With r²SCAN, we obtain for Ru (space group P63/mmc) (in compression along [10-10], other stresses relaxed) a distance between the Ru-Ru neighbours that the load stretches most (at 0% compressive strain) of 2.704 Å, a distance between the Ru-Ru neighbours that the load stretches most (at 0.8% compressive strain) of 2.710 Å, a distance between the Ru-Ru neighbours that the load stretches most (at 2% compressive strain) of 2.720 Å, a distance between the Ru-Ru neighbours that the load stretches most (at 4% compressive strain) of 2.738 Å, a distance between the Ru-Ru neighbours that the load stretches most (at 6% compressive strain) of 2.761 Å and a distance between the Ru-Ru neighbours that the load stretches most (at 8% compressive strain) of 2.792 Å.